Calculations on an In atom (bonded to 5 O; to 6 O without the defect; 2.48 Å from the defect) at an O vacancy (charge 0; the missing O was bonded to 2 In, 1 Ga and 1 Zn; nearest metals Ga at 1.5 Å, Zn at 1.8 Å, In at 2.0 Å, In at 2.5 Å and Zn at 3.3 Å) in melt-quenched amorphous InGaZnO4 (quench rate 3 K/ps) with HSE06 on r²SCAN geometries (remark: such values missed their lab check, which had only other elements; a learned potential made the glass) yield a ¹¹⁵In C_Q of -204 MHz.